Computed values

thermal ALD of rhodium on Rh(111) with [RhCl(CO)₂]2 as the precursor and (CH₃)₂NNH₂ as the co-reactant, doses: 10 Pa for 2 s then 100 Pa for 10 s, with 5 s purges | a mean-field microkinetic model on optB88-vdW//rev-vdW-DF2 (worse than guessing on published processes) (remark: this model missed its lab check; the model has no sink for the precursor's carbon, so any that stays limits growth; self-limited growth, with solid C favoured) | net areal density of Rh atoms added per cycle at 200 °C: 4.5 atoms/nm²